DFT results

acid hydrolysis of the Si–N bond in the silicon nitride cluster model Si(OH)₃-NH₂ by H₃O⁺ in aqueous solution, no further explicit waters, etchant at 1 mol/L, associative path | DLPNO-CCSD(T)/CBS//B3LYP-D4 plus ωB97M-V/SMD solvation (remark: this method missed its lab check; with so few waters the separated reactants lie too high, so the etchant seems too reactive) | ΔG(separated reactants → reactant complex) at 25 °C: -65.9 kJ mol⁻¹ | ΔG of TS1 for Si-O bond formation at 25 °C with respect to the separate reactants: -61.4 kJ mol⁻¹ | G_rel of the intermediate (adduct, 25 °C, separated reactants as reference): -63.4 kJ mol⁻¹ | G(TS2) − G(separated reactants) for Si–N bond breaking with H transfer at 25 °C: 7.6 kJ mol⁻¹ | Gibbs free energy of the product complex relative to the separated reactants at 25 °C: -135.3 kJ mol⁻¹
breaking of the silicon-silicon bond in SiH(SiH₃)(OH)-SiH₃ (a molecular model of silicon) by the F⁻ ion in water, 3 additional explicit H₂O, etchant at 1 mol L⁻¹, associative reaction path | PBE0-D3(BJ)/SMD//B3LYP-D4 (remark: this method missed its lab check) | ΔG(separated reactants → reactant complex) at 25 °C: 18.5 kJ mol⁻¹ | ΔG of TS1 for Si-F bond formation at 25 °C with respect to the separate reactants: 48.5 kJ mol⁻¹ | ΔG(INT1, adduct) at 25 °C relative to separated reactants: 40.5 kJ mol⁻¹ | relative Gibbs energy ΔG of INT2 (bond cleaved, incoming group bound to the central atom, 25 °C, separated reactants as zero): 53.3 kJ mol⁻¹ | Gibbs free energy of the product complex relative to the separated reactants at 25 °C: -43.0 kJ mol⁻¹
reaction in which H₃PO₄ cleaves the Ti–N bond of Ti(OH)₃-NH₂, a model fragment of an oxidised titanium nitride surface, in an aqueous medium, 3 additional explicit waters, etchant concentration 1 mol/L, via initial coordination of the entering group to the metal | ωB97M-V/C-PCM//B3LYP-D4 (remark: this method missed its lab check; includes the metal's uptake of water; the metal may hold too few waters) | ΔG(separated reactants → reactant complex) at 25 °C: -23.0 kJ mol⁻¹ | ΔG of TS1 for Ti-O bond formation at 25 °C with respect to the separate reactants: -21.1 kJ mol⁻¹ | free energy of intermediate 1 (bond not yet cleaved, new ligand other than water bound to the metal) at 25 °C with respect to the separated reactants: -63.3 kJ mol⁻¹ | ΔG‡(TS2) with respect to the separated reactants for Ti–O bond formation at 25 °C: -23.4 kJ mol⁻¹ | ΔG(IM2) relative to isolated reactants (bond unbroken, new metal-bound group other than H₂O, T = 25 °C): -64.1 kJ mol⁻¹ | relative Gibbs energy of TS3 (Ti-N scission and H transfer, 25 °C, separated reactants = 0): -25.2 kJ mol⁻¹
the aqueous cleavage of the Ga-As bond of Ga(OH)2(H2O)-AsH2 (a cluster model of GaAs) by water, 4 further explicit waters, in pure water, hydrolysis | ωB97M-V/C-PCM//B3LYP-D4 (remark: this method missed its lab check; includes the metal's uptake of water; the metal may hold too few waters) | ΔG(separated reactants → reactant complex) at 25 °C: -15.1 kJ mol⁻¹ | free energy of activation for step 1 (hydrogen transfer) relative to the separate reactants at 25 °C: 80.6 kJ mol⁻¹ | free energy of the intermediate with respect to the isolated reactants at 25 °C (bond unbroken, no new group on the metal center except water): 56.8 kJ mol⁻¹ | Gibbs free energy of the product complex relative to the separated reactants at 25 °C: 8.3 kJ mol⁻¹
the aqueous oxidation of the Si-Ge bond of Si(OH)3-GeH3 (a cluster model of SiGe) by H2O2, 3 further explicit waters, etchant at 1 mol/L, multistep oxidation | ωB97M-V/SMD//B3LYP-D4 (remark: this method missed its lab check) | ΔG(separated reactants → reactant complex) at 25 °C: 20.5 kJ mol⁻¹ | G_rel of the intermediate (adduct, 25 °C, separated reactants as reference): 74.4 kJ mol⁻¹ | Gibbs energy of the second transition state relative to the separated reactants (Ge-O forms, Si-Ge breaks, O-O breaks and 2 H transfers, 25 °C): 95.9 kJ/mol | Gibbs free energy of the product complex relative to the separated reactants at 25 °C: -456.4 kJ mol⁻¹
the aqueous cleavage of the Si-O bond of Si(OH)3-OAl(OH)3⁻ (a cluster model of a silicate of Al) by acid hydrolysis with H3O⁺, 3 further explicit waters, etchant at 1 mol/L, associative path | PBE0-D3(BJ)/SMD//B3LYP-D4 (remark: this method missed its lab check; includes the metal's uptake of water; the metal may hold too few waters; forms with a further bridge, which can be much lower, were left out) | ΔG(separated reactants → reactant complex) at 25 °C: -29.3 kJ mol⁻¹ | ΔG(INT1, adduct) at 25 °C relative to separated reactants: 46.0 kJ mol⁻¹ | Gibbs free energy change from the isolated reactants to the second transition state (involving 2 H transfers) at 25 °C: 56.5 kJ mol⁻¹ | G(INT2, adduct) − G(separated reactants) at 25 °C: 48.5 kJ mol⁻¹ | Gibbs free energy of the product complex relative to the separated reactants at 25 °C: -2.5 kJ mol⁻¹
aqueous-phase scission of the titanium–oxygen bond in Ti(OH)₂F-OTi(OH)₃ (a molecular model for TiO₂) by H₂O₂ (whose oxygen–oxygen bond stays intact), 3 additional explicit waters, etchant concentration 1 mol/L, via initial coordination of the entering group to the metal | PBE0-D3(BJ)/SMD//B3LYP-D4 (remark: this method missed its lab check; includes the metal's uptake of water; the metal may hold too few waters; forms with a further bridge, which can be much lower, were left out) | ΔG(separated reactants → reactant complex) at 25 °C: -0.4 kJ mol⁻¹ | ΔG of TS1 for Ti-O bond formation at 25 °C with respect to the separate reactants: 10.6 kJ mol⁻¹ | free energy of intermediate 1 (bond not yet cleaved, new ligand other than water bound to the metal) at 25 °C with respect to the separated reactants: 0.5 kJ mol⁻¹ | G_rel of the 2nd TS (H transfer, 25 °C, reference: reactants at infinite separation): 8.2 kJ mol⁻¹ | ΔG(IM2) relative to isolated reactants (bond unbroken, new metal-bound group other than H₂O, T = 25 °C): -1.4 kJ mol⁻¹ | Gibbs energy ΔG at 25 °C of the third intermediate referenced to the separated reactants (uncleaved bond, new ligand other than water at the metal centre): -50.3 kJ mol⁻¹
breaking of the Ge-Sn bond in a cluster model of GeSn, GeF₃-SnH₃, on reaction with F⁻ in the aqueous phase, 3 additional explicit H₂O, etchant at 1 mol L⁻¹, associative reaction path | LC-ωPBE-D3(BJ)/SMD//B3LYP-D4 (remark: this method missed its lab check) | ΔG(separated reactants → reactant complex) at 25 °C: 43.7 kJ mol⁻¹ | ΔG(INT1, adduct) at 25 °C relative to separated reactants: 4.6 kJ mol⁻¹ | ΔG‡(TS2) with respect to the separated reactants for Ge–O bond formation at 25 °C: 20.9 kJ mol⁻¹ | G(INT2, adduct) − G(separated reactants) at 25 °C: 18.0 kJ mol⁻¹ | relative Gibbs energy of TS3 (Ge-Sn scission, 25 °C, separated reactants = 0): 128.8 kJ mol⁻¹ | INT3 free energy at 25 °C referenced to infinitely separated reactants (after bond scission, with a new group on the reaction center): 119.4 kJ mol⁻¹
the aqueous oxidation of the Si-Ge bond of SiH(GeH3)(OH)-GeH3 (a cluster model of SiGe) by peracetic acid, 3 further explicit waters, etchant at 1 mol/L, multistep oxidation | ωB97M-V/SMD//B3LYP-D4 (remark: this method missed its lab check) | ΔG(separated reactants → reactant complex) at 25 °C: 14.9 kJ mol⁻¹ | ΔG(INT1, adduct) at 25 °C relative to separated reactants: 72.7 kJ mol⁻¹ | G(INT2, adduct) − G(separated reactants) at 25 °C: 32.0 kJ mol⁻¹ | Gibbs energy of the third transition state relative to the separated reactants (Si-O forms, Ge-O forms, Si-Ge breaks and O-O breaks, 25 °C): 77.6 kJ/mol | Gibbs free energy of the product complex relative to the separated reactants at 25 °C: -441.7 kJ mol⁻¹
reaction of the HF₂⁻ anion with In(OH)F(H₂O)–OIn(OH)₂(H₂O) (model compound for In₂O₃) that cleaves the In–O linkage in water, 3 additional explicit waters, etchant concentration 1 mol/L, via initial coordination of the entering group to the metal | PBE0-D3(BJ)/SMD//B3LYP-D4 (remark: this method missed its lab check; includes the metal's uptake of water; the metal may hold too few waters; forms with a further bridge, which can be much lower, were left out) | ΔG(separated reactants → reactant complex) at 25 °C: -57.1 kJ mol⁻¹ | Gibbs free energy change from the isolated reactants to the first transition state, where the indium–fluorine bond forms and the indium–oxygen bond breaks, at 25 °C: -14.2 kJ mol⁻¹ | relative Gibbs energy ΔG of the intermediate (bond uncleaved, incoming non-water group bound to the metal, 25 °C, separated reactants as zero): -70.6 kJ mol⁻¹ | Gibbs free energy of the product complex relative to the separated reactants at 25 °C: -38.6 kJ mol⁻¹
Si–Si bond cleavage in SiH(GeH₃)₂-SiH₃ (SiGe cluster model) by H2O in aqueous solution, +3 explicit H2O, pure H2O, direct, no adduct | ωB97M-V/C-PCM//B3LYP-D4 (remark: this method missed its lab check) | ΔG(separated reactants → reactant complex) at 25 °C: 31.3 kJ mol⁻¹ | Gibbs energy of activation Δ‡G at 25 °C for step 1 (silicon–oxygen bond formation, silicon–silicon bond cleavage and hydrogen transfer) referenced to the separated reactants: 159.9 kJ mol⁻¹ | G_rel of the intermediate after bond scission and attachment of a new group to the center (25 °C, reference: separated reactants): 148.2 kJ mol⁻¹ | Gibbs free energy of the product complex relative to the separated reactants at 25 °C: -32.9 kJ mol⁻¹
aqueous cleavage of the Si-O bond of SiF3-OSO2OH (a cluster model of SiO2 in sulfuric acid) by HF2⁻, 3 additional explicit H₂O, etchant at 1 mol L⁻¹, associative reaction path | ωB97M-V/SMD//B3LYP-D4 (remark: this method missed its lab check) | ΔG(separated reactants → reactant complex) at 25 °C: -64.3 kJ mol⁻¹ | ΔG(INT1, adduct) at 25 °C relative to separated reactants: -110.7 kJ mol⁻¹ | ΔG‡(TS2) with respect to the separated reactants for Si–O bond formation at 25 °C: -92.6 kJ mol⁻¹ | G(INT2, adduct) − G(separated reactants) at 25 °C: -113.5 kJ mol⁻¹ | G(TS3) − G(separated reactants) at 25 °C for Si–O bond breaking with 2 H transfers: -97.8 kJ mol⁻¹ | Gibbs free energy of the product complex relative to the separated reactants at 25 °C: -146.6 kJ mol⁻¹
Si-Cl bond cleavage in SiH(SiH₃)₂-Cl (cluster model of halogen-etched Si) by aqueous HF₂⁻, 3 additional explicit H₂O, etchant at 1 mol L⁻¹, associative reaction path | ωB97M-V/C-PCM//B3LYP-D4 (remark: this method missed its lab check) | ΔG(separated reactants → reactant complex) at 25 °C: 21.9 kJ mol⁻¹ | G_rel of the intermediate (adduct, 25 °C, separated reactants as reference): -15.3 kJ mol⁻¹ | Gibbs free energy of the product complex relative to the separated reactants at 25 °C: -31.7 kJ mol⁻¹
H₂SO₄-induced splitting of the Si–N bond in a water-solvated silicon nitride cluster (Si(NH₂)₃-NH₂), associative mechanism, 3 additional explicit waters, preformed etchant complex at 1 mol/L | ωB97M-V/C-PCM//B3LYP-D4 (remark: this method missed its lab check) | ΔG(separated reactants → reactant complex) at 25 °C: -47.0 kJ mol⁻¹ | ΔG of TS1 for Si-O bond formation at 25 °C with respect to the separate reactants: -41.6 kJ mol⁻¹ | G_rel of the intermediate (adduct, 25 °C, separated reactants as reference): -109.5 kJ mol⁻¹ | free energy of the second transition state (Si–N bond breaking) relative to the isolated reactants at 25 °C: -72.0 kJ mol⁻¹ | Gibbs free energy of the product complex relative to the separated reactants at 25 °C: -156.3 kJ mol⁻¹
reaction of the HF₂⁻ anion with Si(OH)₃–OSi(OH)₃ (model compound for SiO₂) that cleaves the Si–O linkage in water, 3 additional explicit H₂O, etchant at 1 mol L⁻¹, associative reaction path | LC-ωPBE-D3(BJ)/SMD//B3LYP-D4 (remark: this method missed its lab check) | ΔG(separated reactants → reactant complex) at 25 °C: -4.1 kJ mol⁻¹ | ΔG_TS1 referenced to the separate reactants (Si–F bond making and H transfer, T = 25 °C): 44.8 kJ mol⁻¹ | ΔG(INT1, adduct) at 25 °C relative to separated reactants: 25.8 kJ mol⁻¹ | G_rel of the 2nd TS (H transfer, 25 °C, reference: reactants at infinite separation): 37.2 kJ mol⁻¹ | G(INT2, adduct) − G(separated reactants) at 25 °C: 34.7 kJ mol⁻¹ | relative Gibbs energy of TS3 (Si-O scission, 25 °C, separated reactants = 0): 43.8 kJ mol⁻¹
Ge–H bond oxidation in GeF₃-H by aqueous HO₂⁻, with 3 extra water molecules treated explicitly, 1 mol L⁻¹ etchant, oxidation via a multistep mechanism | ωB97M-V/SMD//B3LYP-D4 (remark: this method missed its lab check) | ΔG(separated reactants → reactant complex) at 25 °C: 31.9 kJ mol⁻¹ | ΔG(INT1, adduct) at 25 °C relative to separated reactants: -3.3 kJ mol⁻¹ | Gibbs free energy change from the isolated reactants to the second transition state (involving 4 H transfers) at 25 °C: 13.2 kJ mol⁻¹ | G(INT2, adduct) − G(separated reactants) at 25 °C: -63.8 kJ mol⁻¹ | free energy of the Ge–O bond-forming transition state TS3 relative to the isolated reactants at 25 °C: -52.9 kJ mol⁻¹ | G(INT3, adduct) − G(separated reactants) at 25 °C: -56.4 kJ mol⁻¹